{"compound": "a free-standing (-111) film of 6 cation layers cut from monoclinic (P21/c) Hf0.5Zr0.5O2", "system": "Hf and Zr in alternate planes, bare, doped with 2 Dy for Hf and 1 O vacancy per 44 Å² cell, dopants in the second cation layer", "method": "LDA on r²SCAN+rVV10 geometries", "remark": "the same calculation in r2SCAN+rVV10 missed its lab check; includes a move of the O vacancy to the surface", "segregation energy from the film's middle (negative if favorable) [eV per Dy]": -0.628}
{"compound": "m-ZrO2 (001) slab in vacuum (P21/c, 6 cation layers)", "system": "2×1 cell, bare, doped with 2 Dy for Zr and 1 O vacancy per 54 Å² cell, dopants in the outermost cation layer", "method": "r²SCAN+rVV10", "remark": "this method missed its lab check; includes the doped film's leaving its phase with the dopants in the middle", "segregation energy from the film's middle (negative if favorable) [eV per Dy]": -0.215}